formula  space group  system  functional  remark  A_iso(⁵⁷Fe) [MHz]  ⁵⁷Fe dipolar hyperfine parameter A_dip (A∥ = A_iso + 2A_dip) [MHz]
GaN  -  defect pair of F in an interstitial position and a substitutional Fe impurity at the Ga site (F(i)–Fe(Ga)), charge -1, spin 5/2, about Cs symmetry, nucleus: Fe with 1 F at 1.95 Å and 4 N at 1.98 to 2.06 Å, part of the defect and with the most spin  r2SCAN on HSE06 geometries  transition-metal guests' couplings missed their lab check; the orbital term is left out, and may be large  -12.7  0.15
beta-Ga2O3  C2/m  Fe on Ga's site next to S on O's site, charge +2, spin 5/2, on the O site with 3 Ga at a mean 1.91 Å and the Ga site with 6 O at a mean 2.00 Å, about C1 symmetry, nucleus: Fe with 5 O at 1.94 to 2.10 Å and 1 S at 2.63 Å, part of the defect and with the most spin  r2SCAN on HSE06 geometries  transition-metal guests' couplings missed their lab check; the orbital term is left out, and may be large  -15.0  -0.23